Formula, Case, Method, Remark, Result
amorphous InGaZnO4 of low density (5.53 g/cm³), "In atom (with a share of the trapped electrons; neighbours O at 2.10, 2.11, 2.48 and 2.49 Å; H at 1.95 Å; nearest metal In at 2.77 Å; 1.43 Å from the defect) at an O vacancy holding one H (charge -1; as H on metal; the missing O was bonded to 2 In and 1 Ga; nearest metals In at 1.4 Å, In at 2.1 Å, Ga at 2.7 Å, Ga at 3.2 Å and Zn at 3.2 Å)", HSE06 on r2SCAN geometries, "such values missed their lab check, which had only other elements; a learned potential made the glass; it may ionize in a larger cell; metals trap two of the electrons, and in HSE06 such forms are almost never as stable as charge +1", QCC C_Q for In-115 -304 MHz; asymmetry parameter of the nuclear quadrupole interaction 0.54
"In-Ga-Zn oxide (amorphous, 4:2:3 metal atomic ratio)", "In atom (neighbours O at 2.12, 2.19, 2.21, 2.24 and 2.30 Å; H at 1.83 Å; nearest metal Ga at 3.14 Å; 1.83 Å from the defect) at interstitial H (charge -1; as H on metal; nearest metals In at 1.8 Å, In at 2.1 Å, Zn at 2.5 Å, Ga at 2.5 Å and Zn at 3.2 Å)", r2SCAN, "such values missed their lab check, which had only other elements; a learned potential made the glass; usually not the lowest form at this charge", QCC C_Q for In-115 -178 MHz; asymmetry parameter of the nuclear quadrupole interaction 0.84
"In-Ga-Zn oxide (amorphous, 2:1:2 metal atomic ratio)", "In atom (bonded to 6 O; 3.56 Å from the defect) at an O vacancy (charge 0; the missing O was bonded to 1 In, 1 Ga and 2 Zn; nearest metals Zn at 1.6 Å, Ga at 1.8 Å, Zn at 1.8 Å, In at 2.9 Å and Zn at 3.4 Å)", LAK on r2SCAN geometries, "such values missed their lab check, which had only other elements; a learned potential made the glass", QCC C_Q for In-115 163 MHz
amorphous oxide of In and Ga in the atomic ratio 1:1, "In atom (bonded to 5 O; 3.05 Å from the defect) at an O vacancy (charge 0; the missing O was bonded to 3 Ga; nearest metals Ga at 1.5 Å, Ga at 1.7 Å, Ga at 2.5 Å, In at 3.0 Å and Ga at 3.3 Å)", LAK on r2SCAN geometries, "such values missed their lab check, which had only other elements; a learned potential made the glass", QCC C_Q for In-115 262 MHz
amorphous oxide of In and Ga in the atomic ratio 3:1, "In atom (bonded to 7 O; to 6 O without the defect; 2.66 Å from the defect) at interstitial H (charge +1; as a hydroxyl; nearest metals In at 2.6 Å, In at 2.7 Å, In at 2.8 Å, Ga at 2.9 Å and In at 3.5 Å)", HSE06 on r2SCAN geometries, "such values missed their lab check, which had only other elements; a learned potential made the glass", QCC C_Q for In-115 251 MHz
"In-Ga-Zn oxide (amorphous, 4:1:1 metal atomic ratio)", "In atom (bonded to 6 O at 2.08 to 2.33 Å), defect-free, quenched sample 1", HSE06 on r2SCAN geometries, "such values missed their lab check, which had only other elements; a learned potential made the glass", QCC C_Q for In-115 -194 MHz
"In-Ga-Zn oxide (amorphous, 3:1:1 metal atomic ratio)", "In atom (bonded to 6 O; 3.75 Å from the defect) at an O vacancy holding one H (charge +1; as H on metal; the missing O was bonded to 2 In and 1 Ga; nearest metals Ga at 1.6 Å, In at 2.2 Å, In at 2.6 Å, In at 3.2 Å and In at 3.6 Å)", HSE06 on r2SCAN geometries, "such values missed their lab check, which had only other elements; a learned potential made the glass", QCC C_Q for In-115 -196 MHz
"In-Ga-Zn oxide (amorphous, 3:2:1 metal atomic ratio)", "In atom (bonded to 6 O at 2.13 to 2.33 Å), defect-free, quenched sample 2", r2SCAN, "such values missed their lab check, which had only other elements; a learned potential made the glass", QCC C_Q for In-115 178 MHz; asymmetry parameter of the nuclear quadrupole interaction 0.40